At the HSE06 ΔSCF on r2SCAN geometries level, an O atom (neighbours Ga at 1.86 Å (which has 5 O), Ga at 2.01 Å (5 O), In at 2.11 Å (5 O); H at 2.21 Å; 2.21 Å from the defect) at an O vacancy holding one H (charge -1; as H on metal; the missing O was bonded to 1 In, 1 Ga and 1 Zn; nearest metals In at 1.5 Å, Ga at 1.6 Å, Ga at 2.6 Å, Ga at 3.5 Å and Ga at 3.6 Å) in non-crystalline InGaZnO₄ (remark: not checked against measurements; a learned potential made the glass; the structure isn't a minimum in HSE06; metals trap two of the electrons, and in HSE06 such forms are almost never as stable as charge +1; without the cell's charged background, about 0.2 eV higher per unit of positive charge) shows an O 1s core-level shift (CLS) from the mean O binding energy in the pristine film of -0.93 eV.
According to r2SCAN ΔSCF on r2SCAN+rVV10 geometries, an O atom (in C9H10O2Ru; bonded to C) of reacted RuCpEt(CO)2 (inserted into a surface Si-N bond) on a-Si₃N₄ with 4.3 NH₂/nm² and 4.3 NH/nm² (0.86 nm⁻² coverage) (remark: not checked against measurements; one small patch, and a learned potential made the glass; the surface is metastable, as it has a lower form; other products may be lower) has a core-level O 1s binding-energy shift (relative to O bonded to C in gaseous RuCpEt(CO)2) of -2.52 eV, an initial-state part of the O 1s shift (relative to O bonded to C in gaseous RuCpEt(CO)2) of -1.47 eV and a final-state (screening) part of the O 1s shift (relative to O bonded to C in gaseous RuCpEt(CO)2) of -1.05 eV.
At the r2SCAN ΔSCF level, an O atom (neighbours Ga at 1.88 Å (which has 4 O), Zn at 2.03 Å (4 O), Zn at 2.04 Å (4 O), Zn at 2.08 Å (3 O); 2.91 Å from the defect) at interstitial H (charge -1; as H on metal; nearest metals Zn at 1.7 Å, Zn at 1.7 Å, Zn at 2.9 Å, Ga at 3.0 Å and Zn at 3.3 Å) in amorphous In-Ga-Zn oxide (In:Ga:Zn = 1:3:6) (remark: not checked against measurements; a learned potential made the glass; usually not the lowest form at this charge; includes a lasting rearrangement of the glass; without the cell's charged background, about 0.2 eV higher per unit of positive charge) shows an O 1s core-level shift (CLS) from the mean O binding energy in the pristine film of 0.74 eV.
According to HSE06 ΔSCF on r2SCAN geometries, germanium-site tantalum in rutile GeO₂ (charge +1, atom: O with 2 Ge at 1.89 Å and 1 Ta at 1.97 Å, 2.0 Å from the defect) (remark: such values missed their lab check) has an O 1s core-level shift (CLS) referenced to the ideal bulk crystal of 0.57 eV.
At the HSE06 ΔSCF level, an O atom (bonded to 1 H at 0.98 Å, 1 Al at 1.84 Å and 1 Ga at 1.88 Å; bonded to the added H; 0.2 Å into the amorphous InGa3Zn2O8 from the interface) at an O vacancy with added 2 H (charge +4; 0.7 Å into the amorphous InGa3Zn2O8 from the interface) in a stack of all-amorphous Al₂O₃-on-InGa₃Zn₂O₈ stack (remark: atoms' shifts narrowly missed their lab check; one small model of the interface; includes a wider rearrangement of the stack; the passivant doesn't stay bonded at the defect) shows an E_B − ⟨E_B⟩ for O 1s (average taken inside the amorphous InGa₃Zn₂O₈ without the defect) of 2.55 eV.
According to HSE06 ΔSCF on r2SCAN geometries, oxygen-site arsenic in α-quartz SiO₂ (P3₂21) (charge -1, atom: O with 2 Si at 1.59 to 1.64 Å, 3.0 Å from the defect) (remark: such values missed their lab check) has an O 1s core-level shift (CLS) referenced to the ideal bulk crystal of -1.48 eV.
At the HSE06 ΔSCF on r2SCAN geometries level, indium-site hafnium in cubic In₂O₃ (charge +1, on the In site with 6 O at 2.13 to 2.23 Å, atom: O with 1 Hf at 2.08 Å and 3 In at 2.19 to 2.30 Å, 2.1 Å from the defect) (remark: such values missed their lab check) shows an O 1s core-level shift (CLS) referenced to the ideal bulk crystal of 0.62 eV.
At the HSE06 ΔSCF level, an O atom (bonded to 2 Si at 1.63 to 1.66 Å with an angle of 140°; 3.9 Å from the defect's centre; 0.8 Å into the amorphous SiO2 from the interface) at a Si dangling bond (backed by three Si, a centre of the Pb family) (charge 0; spin moment 1 μB; 0.9 Å into the Si from the interface) in a stack of SiO₂-covered Si(111) (remark: atoms' shifts narrowly missed their lab check; one small model of the interface; the mean of any spin-split line) shows an E_B − ⟨E_B⟩ for O 1s (average taken inside the amorphous SiO₂ without the defect) of -1.05 eV.
At the LAK ΔSCF on r2SCAN geometries level, an O atom (neighbours In at 2.03 Å (which has 5 O), In at 2.07 Å (6 O), In at 2.14 Å (6 O); 3.11 Å from the defect) at an O vacancy holding one H (charge +1; as H on metal; the missing O was bonded to 3 In and 1 Zn; nearest metals In at 2.0 Å, In at 2.3 Å, In at 2.5 Å, Zn at 2.6 Å and Zn at 2.6 Å) in amorphous In-Zn oxide (In:Zn = 1:1) (remark: not checked against measurements; a learned potential made the glass; without the cell's charged background, about 0.2 eV higher per unit of positive charge) shows an O 1s core-level shift (CLS) from the mean O binding energy in the pristine film of -0.29 eV.
At the r2SCAN ΔSCF on r2SCAN+rVV10 geometries level, an O atom (in ClMoO2; bonded to Mo) of the adsorbed product of the step N-H* + MoO2Cl2 → N-MoO2Cl* + HCl on monoclinic HfO₂(001) after amination, with bridge-bonded NH₂ at 3.8 nm⁻² and bridge-bonded OH at 3.8 nm⁻² (0.95 nm⁻² coverage) (remark: not checked against measurements; the surface is metastable, as it has a lower form; the product may have lower forms) shows a ΔBE(O 1s) vs. O bonded to Mo in MoO₂Cl₂(g) of -3.23 eV, an O 1s initial-state shift vs. Mo-bound O in MoO₂Cl₂(g) of -1.62 eV and a final-state term of ΔBE(O 1s) vs. gas-phase MoO₂Cl₂ (reference O bonded to Mo) of -1.61 eV.
According to LAK ΔSCF on r2SCAN geometries, an O atom (neighbours Ga at 1.88 Å (which has 5 O), Ga at 1.91 Å (5 O), Ga at 1.99 Å (5 O)) in amorphous Ga2O3 (defect-free, quenched sample 1) (remark: not checked against measurements; a learned potential made the glass) has an O 1s core-level shift (CLS) from the mean O binding energy in the pristine film of -0.91 eV.
According to HSE06 ΔSCF, an O atom (bonded to 2 Si at 1.63 to 1.65 Å with an angle of 132°; 3.3 Å from the defect's centre; 1.8 Å into the amorphous SiO2 from the interface) at an O vacancy (charge 0; 0.3 Å into the Si0.75Ge0.25 from the interface) in a stack of film of SiO₂ on (001) Si₀.₇₅Ge₀.₂₅ fully strained to Si (remark: atoms' shifts narrowly missed their lab check; one small model of the interface; the alloy is an ordered stand-in) has an O 1s chemical shift relative to the same atom in the absence of the defect of 0.03 eV.
According to HSE06 ΔSCF on r2SCAN geometries, oxygen-site chlorine in cubic Y₂O₃ (charge +1, atom: O with 4 Y at 2.14 to 2.36 Å, 4.7 Å from the defect) (remark: such values missed their lab check) has an O 1s core-level shift (CLS) referenced to the ideal bulk crystal of 0.56 eV.
At the r2SCAN ΔSCF on HSE06 geometries level, an O atom (bonded to 1 H at 0.97 Å and 1 Si at 1.65 Å with an angle of 112°; bonded to the added H; 3.1 Å into the amorphous SiO2 from the interface at the Si face (0001) of 4H-SiC) at interstitial H (charge +1; 3.8 Å into the amorphous SiO2 from the interface at the Si face (0001) of 4H-SiC) in a stack of SiO₂ on the {0001} faces of 4H-SiC (remark: atoms' shifts narrowly missed their lab check; one small model of the interface; a bond of the stack has broken) shows an O 1s chemical shift relative to the same atom in the absence of the defect of 1.96 eV.
According to HSE06 ΔSCF on r2SCAN geometries, an O atom (neighbours Zn at 1.94 Å (which has 4 O), Zn at 2.03 Å (4 O), Ga at 2.08 Å (5 O), Zn at 2.17 Å (4 O); 3.08 Å from the defect) at an O vacancy holding one H (charge +1; as H on metal; the missing O was bonded to 2 Ga and 2 Zn; nearest metals Ga at 1.7 Å, Zn at 2.5 Å, Zn at 2.7 Å, Zn at 3.4 Å and Ga at 3.6 Å) in a-Ga-Zn-O (cation ratio Ga:Zn = 1:2) (remark: not checked against measurements; a learned potential made the glass; includes a lasting rearrangement of the glass; without the cell's charged background, about 0.2 eV higher per unit of positive charge) has an O 1s core-level shift (CLS) from the mean O binding energy in the pristine film of 0.04 eV.
At the RPBE ΔSCF on r2SCAN+rVV10 geometries level, an O atom (bonded to H and C, and to Ir of the surface) of intact adsorbed hexafluoroacetylacetone (enol) on O-covered Ir(111) (0.25 ML, fcc sites, 2×2) (0.98 nm⁻² coverage) (remark: not checked against measurements; a bond of the surface opens) shows a core-level O 1s binding-energy shift (relative to O bonded to H and C in gaseous Hhfac, after adding the adsorbate-free surface's work function) of -2.12 eV.
According to HSE06 ΔSCF, an O atom (bonded to 4 Al at 1.85 to 1.97 Å; 2.2 Å from the defect's centre; 2.6 Å into the amorphous Al2O3 from the interface at the Ga face (0001) of Al0.25Ga0.75N) at an O vacancy (charge 0; 0.8 Å into the amorphous Al2O3 from the interface at the Ga face (0001) of Al0.25Ga0.75N) in a stack of Al₂O₃/Al₀.₂₅Ga₀.₇₅N(0001) (remark: atoms' shifts narrowly missed their lab check; one small model of the interface; the glass has partly ordered) has an E_B − ⟨E_B⟩ for O 1s (average taken inside the amorphous Al₂O₃ without the defect) of 0.95 eV.
At the r2SCAN ΔSCF on HSE06 geometries level, an O atom (bonded to 3 Al at 1.81 to 1.83 Å; 2.4 Å from the defect's centre; 3.9 Å into the amorphous Al2O3 from the interface) at an O vacancy (charge 0; 5.2 Å into the amorphous Al2O3 from the interface) in a stack of amorphous ZrO2 on amorphous Al2O3 (remark: atoms' shifts narrowly missed their lab check; one small model of the interface) shows an O 1s chemical shift relative to the same atom in the absence of the defect of 0.21 eV.
According to PBEsol ΔSCF on r2SCAN+rVV10 geometries, an O atom (in C6H5CoO; bonded to C, and to W of the surface) of the adsorbed product of the step CoCp(CO)2 → Co(C5H5)(CO)* + CO* on clean (110) surface of tungsten (0.88 nm⁻² coverage) (remark: not checked against measurements; the product may have lower forms) has a core-level O 1s binding-energy shift (relative to O bonded to C in gaseous CoCp(CO)2, after adding the adsorbate-free surface's work function) of -3.30 eV.
According to PBEsol ΔSCF on HSE06 geometries, an O atom (bonded to 1 Zr at 1.94 Å and 1 Hf at 1.94 Å with an angle of 117°; 0.4 Å into the orthorhombic Hf0.5Zr0.5O2 from the interface) in a stack of orthorhombic Hf₀.₅Zr₀.₅O₂(100) slab supported on non-crystalline SiO₂ (remark: atoms' shifts narrowly missed their lab check; one small model of the interface; the alloy is an ordered stand-in) has an O 1s core-electron binding-energy shift ΔE_b against the site-averaged value inside orthorhombic Hf₀.₅Zr₀.₅O₂ of -0.69 eV, an initial-state part of the O 1s shift (relative to the mean line inside the orthorhombic Hf0.5Zr0.5O2) of -0.73 eV and a final-state (screening) part of the O 1s shift (relative to the mean line inside the orthorhombic Hf0.5Zr0.5O2) of 0.04 eV.
At the LAK ΔSCF on r2SCAN geometries level, an O atom (neighbours Ga at 1.91 Å (which has 4 O), In at 2.14 Å (5 O), In at 2.14 Å (5 O); 2.58 Å from the defect) at an O vacancy (charge +2; the missing O was bonded to 3 In; nearest metals In at 2.1 Å, In at 2.2 Å, In at 2.6 Å, In at 2.7 Å and Zn at 3.6 Å) in amorphous InGaZnO_x (In/Ga/Zn molar ratio 3/1/2) (remark: not checked against measurements; a learned potential made the glass; without the cell's charged background, about 0.2 eV higher per unit of positive charge) shows an O 1s core-level shift (CLS) from the mean O binding energy in the pristine film of 0.74 eV.
At the PBEsol ΔSCF on HSE06 geometries level, an O atom (bonded to 2 Ge at 1.73 to 1.74 Å with an angle of 142°; 5.7 Å into the amorphous GeO2 from the interface) in a stack of GeO₂-covered Ge(111) (remark: atoms' shifts narrowly missed their lab check; one small model of the interface) shows an O 1s core-electron binding energy shift (ΔCEBE), with the a-GeO₂ interior average set to zero of -0.02 eV, an O 1s binding-energy shift in the initial-state approximation, referenced to the mean line inside the amorphous GeO₂ layer of -0.03 eV and a final-state screening component of the O 1s XPS shift from the mean line in the bulk-like region of the amorphous GeO₂ of 0.01 eV.
At the r2SCAN ΔSCF on HSE06 geometries level, an O atom (bonded to 3 Al at 1.74 to 1.79 Å; 2.3 Å from the defect's centre; 5.2 Å into the amorphous Al2O3 from the interface) at an O vacancy (charge 0; 4.2 Å into the amorphous Al2O3 from the interface) in a stack of all-amorphous Al₂O₃-on-In₃GaZn₂O₈ stack (remark: atoms' shifts narrowly missed their lab check; one small model of the interface) shows an O 1s chemical shift relative to the same atom in the absence of the defect of -0.15 eV.
According to HSE06 ΔSCF on r2SCAN geometries, an O atom (neighbours Ga at 1.80 Å (which has 4 O), Zn at 1.99 Å (4 O), In at 2.06 Å (4 O); 2.81 Å from the defect) at interstitial H (charge -1; as H on metal; nearest metals In at 1.8 Å, Ga at 2.7 Å, Ga at 2.7 Å, Zn at 2.8 Å and Zn at 2.9 Å) in amorphous InGaZnO_x (In/Ga/Zn molar ratio 1/3/2) (remark: not checked against measurements; a learned potential made the glass; usually not the lowest form at this charge; without the cell's charged background, about 0.2 eV higher per unit of positive charge) has an O 1s core-level shift (CLS) from the mean O binding energy in the pristine film of -0.58 eV.